With DFT-PBEsol, we obtain for the Ca-Zr-Zn compound CaZr₄Zn₅ [No. 123] (remark: without LO-TO splitting) a highest zone-center phonon of 204 cm⁻¹. Calculations on a neutral Zn-site vacancy (site 1 of 3) in Ba-Pt-Pd-Zn compound Ba₂Pt₃PdZn₄ [No. 115] (30-atom cell, chemical potentials of the pure elements) with SevenNet-l3i5 (machine-learned potential) yield a formation energy of 1.17 eV. Calculations on a neutral Cl interstitial in La2H2Cl3I [P3m1] (32-atom cell) with PBEsol+D3(BJ) yield a net spin moment of the cell of 1 μB and a largest spin moment on one atom of 0.394 μB. With HISS, we obtain for Ga6Al2As7Sb [Pmm2] a calculated widest gap near the Fermi level of 1.728 eV and a calculated gap between filled and empty levels of 1.728 eV. With hybrid DFT (HSE06), we obtain for the Ag-Cu compound AgCu [No. 123] a calculated band gap of 0.00 eV. Calculations on TlAlPo2 [I4/mcm] with DFT (r2SCAN) yield a volume of 34.0 Å³ per atom. Calculations on an Y-for-Ca substitution in orthorhombic calcium titanium trioxide [No. 62] (1 out of 8) with DFT (LDA) (remark: doubtful: it includes the strain energy of another functional's geometry) yield a substitution energy of -1.23 eV. Calculations on SnGe₆ (tin germanide) [No. 44] with DFT-PBEsol (remark: doubtful: it relaxed to a cell whose proportions differ from the given one's by over 8%) yield a density of states within about 0.4 eV of the Fermi level of 0.061 states/eV per atom. With DFT (r2SCAN), we obtain for a Pb-for-Ge substitution in ScGe (scandium monogermanide) [No. 62] (Pb doping level: 25%) a lattice constant a of 7.685 Å, a lattice constant b of 3.847 Å, a lattice constant c of 5.573 Å, a mean distance from the doped site to its 9 nearest neighbours of 2.975 Å and a change in volume per atom of 8.159 %. With r2SCAN+D3(BJ), we obtain for a neutral W-site vacancy in NbW₂ReSe₈ (niobium tungsten rhenium selenide) [No. 44] (24-atom cell, chemical potentials of the pure elements) a formation energy of 4.74 eV. Calculations on a neutral H interstitial in Ba2Sr7 [P-31m] (27-atom cell) with PBEsol+D3 (remark: doubtful) yield a net spin moment of the cell of 0.002 μB and a largest spin moment on one atom of 0.000 μB. Calculations on a slab model of the (101̄1) surface of FeSn (iron monostannide) (≈8 Å thick, Sn → In substitution at the outermost Sn sites) with PBEsol+DMFT yield a largest lasting moment of a d shell in the paramagnet of 2.129 μB and a largest instantaneous moment of a d shell of 2.476 μB.